compound  case  theory  remark  quadrupole coupling C_Q of ¹¹⁵In [MHz]  field-gradient asymmetry η
InGaZnO4 in a low-density amorphous state at 5.53 g/cm³  In atom (neighbours O at 2.05, 2.13, 2.16, 2.17 and 2.31 Å; nearest metal Ga at 3.10 Å; 2.26 Å from the defect) at an O vacancy (charge +2; the missing O was bonded to 2 In and 2 Ga; nearest metals In at 2.3 Å, Ga at 2.5 Å, In at 2.6 Å, Ga at 3.0 Å and Ga at 3.3 Å)  DFT-r2SCAN  such values missed their lab check, which had only other elements; a learned potential made the glass  269  0.31